formula; symmetry; case; method; remark; result
Ca3CuN2O; P4/mmm; (110) surface, 12.3-Å-thick slab; r2SCAN+rVV10; -; calculated electronic band gap 0.00 eV
Ni9Ga3BC2; P-3m1; -; DFT (LDA); -; N(E) within ~0.4 eV of EF 0.558 states/eV per atom
Pt3SeS5; -; aluminum substitutional on platinum (next to 6 S) in a sheet, sublattice concentration 1/9; PET-OMat-S+D3(BJ) (machine-learned potential); -; ΔE_sub -1.55 eV
Co3NiP4; Pm; Au substituting for Co (site 1 of 3), 1 in 12; r2SCAN+SOC; -; N(E) within ~0.4 eV of EF 0.519 states/eV per atom
Cu3AsTe4; Pmn21; (010) surface, 14.3 Å film; DFT-r2SCAN; -; workfunction 5.26 eV
VNi2Zn; Cmmm; -; WC; -; N(E) within ~0.4 eV of EF 0.722 states/eV per atom
In2Ga2SeS3; Fmm2; -; PET-OMat-S (machine-learned potential); -; volume 24.9 A^3/atom
Ti4HF7; P-43m; -; DFT-PBEsol; doubtful; electron effective mass m* 0.85 m0
RbAuCdS2; Pcca; -; PET-MAD-S 1.6 (machine-learned potential); -; E_f -0.88 eV atom⁻¹
Ti2AlC MAX phase; P63/mmc; Pb substituting for Al, 12.5% Pb; DFT-HSE06; -; N(E) within ~0.4 eV of EF 0.248 states/eV per atom
Sc4Co3Zn; P4/mmm; copper substitutional on zinc, sublattice concentration 1/4; DFT-PBEsol; -; "N(E) within ~0.4 eV of EF 0.566 states/eV per atom; spin polarization near the Fermi level 1.46 %; largest on-site spin moment 0.419 μ_B"
Zr3Ni4Sb2As2; Fmm2; neutral arsenic-site vacancy, 33-atom cell, chemical potentials of the pure elements; DFT-r2SCAN; -; energy of formation 5.16 eV
Hf3TiS4Se4; Cm; 2D sheet, 2 monolayers; HSE03; -; calculated electronic band gap 0.84 eV
InSbS; C2/m; 2D sheet, 2 monolayers; HSE06+D3; -; energy of cleavage 0.22 J/m²
MgNiGa; P-62m; -; DFT-r2SCAN; -; N(E) within ~0.4 eV of EF 0.471 states/eV per atom
Ti3MoCo2Si3; Amm2; (010) surface, 5.4-Å-thick slab; PBEsol+SOC; -; "N(E) within ~0.2 eV of EF 0.939 states/eV per atom; largest on-site spin moment 0.631 μ_B; magnitude of the largest atomic orbital magnetic moment 0.046 μ_B"
ZrSnPtSe6; Cm; -; rev-vdW-DF2; -; E_f -0.67 eV atom⁻¹
MnCu2Ga; Fm-3m; (110) surface, 6.2-Å-thick slab; DFT-PBEsol; -; workfunction 4.66 eV
BaCuBi; P-6m2; neutral antisite bismuth on the copper sublattice, simulation box of 24 atoms; DFT-HSE06; -; N(E) within ~0.4 eV of EF 0.216 states/eV per atom
YPdAs2; P4/nmm; (101) surface, 11.1 Å film; HSE12s; -; calculated electronic band gap 0.00 eV
BaCaO2; P4/mmm; -; DD-r2SCANH; -; calculated electronic band gap 4.65 eV
Hf4CN; I41md; (110) surface, 10.7 Å film; DFT-r2SCAN; -; workfunction 3.49 eV
Ga6P2AsSb3; P1; neutral native gallium interstitial, 24-atom cell, chemical potentials of the pure elements; PET-MAD-S 1.6+D3(BJ) (machine-learned potential); -; energy of formation 1.79 eV
TiNbAl2; I-4m2; silicon substitutional on aluminum (site 1 of 2), sublattice concentration 1/18; DFT-r2SCAN; -; N(E) within ~0.4 eV of EF 0.613 states/eV per atom
Ga2AlP3; Pm; neutral Al vacancy (site 1 of 2), 24-atom cell; DFT (LDA); doubtful; "total spin moment per cell 0.090 μ_B; largest on-site spin moment 0.032 μ_B"
Mg3Ga2Si3N8; P-4; nickel substitutional on gallium (site 1 of 2), sublattice concentration 1/4; MACE-MPA-0+D3(BJ) (machine-learned potential); -; ΔE_sub 3.62 eV
Ca2NiN2; I4/mmm; As substituting for N, 1 in 12; DFT-PBEsol; doubtful: it relaxed to a cell whose proportions differ from the given one's by over 8%; "total spin moment per cell 0.122 μ_B; largest on-site spin moment 0.939 μ_B"
La2Rh3CuAl4; P-4m2; platinum substitutional on rhodium (4-fold site), sublattice concentration 1/12; DFT-HSE06; -; ΔE_sub -0.50 eV
PtNi6AgAl8; Cmmm; neutral nickel-site vacancy (site 3 of 3), simulation box of 32 atoms; DFT-PBEsol; -; N(E) within ~0.4 eV of EF 0.374 states/eV per atom
ScZnIn; P-62m; (10-10) surface, 19.7 Å film; DFT-PBEsol; -; surface energy γ 1.26 J/m²
CsCrVCl6; P312; (11-20) surface, 12.4-Å-thick slab; DFT-HSE06; -; largest on-site spin moment 3.536 μ_B
Ba8RhAu4; R-3m; indium substitutional on gold (site 1 of 2), sublattice concentration 1/8; DFT-PBEsol; -; N(E) within ~0.4 eV of EF 0.784 states/eV per atom